Task: estimate the r²SCAN result for the (110) face of molybdenum iron boride (space group P4/mbm, No. 127) (outermost layer a half layer of B, subsurface Mo).
Answer: workfunction 4.57 eV

Task: estimate the r²SCAN result for the (111) surface of Ta8CN7 (space group Fm-3m) (ending in 4 N over 4 Ta).
Answer: workfunction 5.47 eV